{"formula": "tetragonal niobium trialuminide (NbAl3)", "sg": "I4/mmm", "case": "vacancy-assisted osmium migration, replacing aluminum, with an aluminum-site vacancy as its partner", "xc": "r²SCAN", "net Bader charge of the Os atom in the transition state [e]": -2.52, "local magnetic moment on Os in the transition state [Bohr magnetons]": 0, "relaxation volume ΔV_rel at the transition state [Å3]": -5.2, "shortest Os–Al separation in the transition-state geometry [Å]": 2.57, "shortest Os–Nb separation in the transition-state geometry [Å]": 2.64}
{"formula": "trigonal diniobium nitride (Nb2N)", "sg": "P-31m", "case": "vacancy-assisted osmium migration, replacing niobium, with a niobium-site vacancy as its partner", "xc": "r²SCAN", "QTAIM charge of Os in the ground-state configuration [e]": -0.33, "magnetic moment of the osmium atom in the minimum-energy configuration [Bohr magnetons]": 0, "relaxation volume in the lowest-energy state [Å3]": -7.2, "d_min(Os-N) in the lowest-energy configuration [Å]": 2.06}
{"formula": "Ir", "sg": "Fm-3m", "case": "Os migration by the vacancy mechanism, on Ir's site, paired with a vacancy of Ir", "xc": "r²SCAN", "net Bader charge of the Os atom in the transition state [e]": 0.46, "local magnetic moment on Os in the transition state [Bohr magnetons]": 1.18, "relaxation volume ΔV_rel at the transition state [Å3]": -1.5, "shortest Os–Ir separation in the transition-state geometry [Å]": 2.47}
{"formula": "orthorhombic molybdenum mononitride (MoN)", "sg": "Pnma", "case": "Os_{i} defect", "xc": "r²SCAN", "partial charge on osmium from Bader analysis [e]": 0.45, "local magnetic moment on Os [Bohr magnetons]": 0, "V_rel [Å3]": 22.5, "d_min(Os-N) [Å]": 1.90, "d_min(Os-Mo) [Å]": 2.47}